formula; space group; case; theory; result
indium manganese zinc fluoride In2MnZnF6; Fm-3m; -; mBEEF; largest spin moment on one atom 4.638 μB
Sn5SSe4; I4/mmm; (100) surface, 8.4 Å film; DFT-HSE06; calculated band gap 1.25 eV
Pd-Ni compound PdNi2; P-3m1; (0001)-oriented surface, 12.4 Å film; MEAM (force field); surface energy 1.32 J/m²
Ti-Ru-Ni-Al compound Ti2RuNi2Al5; P4/mmm; -; DFT-r2SCAN; density of states within about 0.4 eV of the Fermi level 0.569 states/eV per atom
Nb2VCr; Cmmm; -; DFT-HSE06; density of states within about 0.4 eV of the Fermi level 1.032 states/eV per atom
MgGaNO; Pca2_1; (100)-oriented surface, 11.2 Å film; HISS; ionization energy 6.09 eV
tantalum vanadium iridium germanide TaVIr2Ge2; Pm; -; DD-RSH-CAM; "calculated widest gap near the Fermi level 1.152 eV; calculated gap between filled and empty levels 1.152 eV"
potassium rubidium silver oxide KRb2Ag3O6; P2/m; -; SevenNet-l3i5 (machine-learned potential); "transverse speed of sound in a polycrystal 1.847 km/s; elastic Debye temperature 233.8 K"